Simulation summary

Compound & Symmetry & Method & Result & experimental value \\
\hline
Mo₃N₂Cl₁₁ & Pca2₁ & r²SCAN+U+rVV10 shifted to the HSE06 gap & n(0) 2.23; ion-clamped dielectric constant 4.97; index of refraction at 589 nm 2.60; long-wavelength birefringence 0.040; birefringence Δn at 589 nm 0.066; photon energy at which the direct absorption coefficient reaches 1 μm⁻¹ 2.07 eV & - \\
Rb₂Sb₄O₁₁ & C2/m & r²SCAN shifted to the HSE06 gap & n(0) 1.76; ion-clamped dielectric constant 3.10; index of refraction at 589 nm 1.79; long-wavelength birefringence 0.030; birefringence Δn at 589 nm 0.032; Abbe coefficient 38 & - \\
AgIrS2 & P21/m & r²SCAN shifted to the HSE06 gap & n(0) 3.11; ion-clamped dielectric constant 9.67; index of refraction at 589 nm 3.87; long-wavelength birefringence 0.033; birefringence Δn at 589 nm 0.571; photon energy at which the direct absorption coefficient reaches 1 μm⁻¹ 2.10 eV & - \\
KCoCrF6 & P-1 & r²SCAN+U shifted to the HSE06 gap & n(0) 1.47; ion-clamped dielectric constant 2.16; index of refraction at 589 nm 1.48; long-wavelength birefringence 0.024; birefringence Δn at 589 nm 0.025; Abbe coefficient 51 & - \\
C₂H₁₀AlN & P2₁/c & r²SCAN+rVV10 shifted to the HSE06 gap & n(0) 1.58; ion-clamped dielectric constant 2.49; index of refraction at 589 nm 1.60; long-wavelength birefringence 0.035; birefringence Δn at 589 nm 0.038; Abbe coefficient 44 & - \\
LuIO₃F₂ & C2 & r²SCAN shifted to the HSE06 gap & n(0) 1.90; ion-clamped dielectric constant 3.61; index of refraction at 589 nm 1.93; long-wavelength birefringence 0.122; birefringence Δn at 589 nm 0.131; Abbe coefficient 38 & - \\
VSnO₄ & I4₁md & r²SCAN+U shifted to the HSE06 gap & n(0) 2.26; ion-clamped dielectric constant 5.11; index of refraction at 589 nm 2.37; long-wavelength birefringence 0.063; birefringence Δn at 589 nm 0.059; Abbe coefficient 14 & - \\
C₁₅H₈N₂OS & P2₁ & r²SCAN+rVV10 shifted to the HSE06 gap & n(0) 1.96; ion-clamped dielectric constant 3.83; index of refraction at 589 nm 2.09; long-wavelength birefringence 0.532; birefringence Δn at 589 nm 0.657; Abbe coefficient 6.8 & - \\
H₂TeO₄ & P2₁/c & r²SCAN+rVV10 shifted to the HSE06 gap & n(0) 1.84; ion-clamped dielectric constant 3.38; index of refraction at 589 nm 1.87; long-wavelength birefringence 0.062; birefringence Δn at 589 nm 0.069; Abbe coefficient 36 & - \\
HgCo(SCN)4 & I-4 & r²SCAN shifted to the HSE06 gap & n(0) 1.97; ion-clamped dielectric constant 3.89; index of refraction at 589 nm 2.06; long-wavelength birefringence 0.190; birefringence Δn at 589 nm 0.232; Abbe coefficient 15 & - \\
NbO₂ & P2₁/c & r²SCAN shifted to the HSE06 gap & n(0) 3.03; ion-clamped dielectric constant 9.19; index of refraction at 589 nm 3.32; long-wavelength birefringence 0.307; birefringence Δn at 589 nm 0.494; photon energy at which the direct absorption coefficient reaches 1 μm⁻¹ 1.58 eV & NbO2 (low-temperature tetragonal, I41/a): electronic permittivity = 7.4 (along c, 298 K, IR reflectance oscillator fit) \\
V₂SnTl₃F₉ & P3̄m1 & r²SCAN+U shifted to the HSE06 gap & n(0) 1.89; ion-clamped dielectric constant 3.57; index of refraction at 589 nm 2.02; long-wavelength birefringence 0.003; birefringence Δn at 589 nm 0.011; photon energy at which the direct absorption coefficient reaches 1 μm⁻¹ 2.08 eV & - \\